First-principles data

Task: estimate the r²SCAN+D3 result for rhombohedral bismuth(III) selenide in R3̄m.
Answer: average Bi BEC 5.15 e, maximum refractive index n over all polarization directions 4.24 and wavenumber of the softest optical phonon 40 cm^-1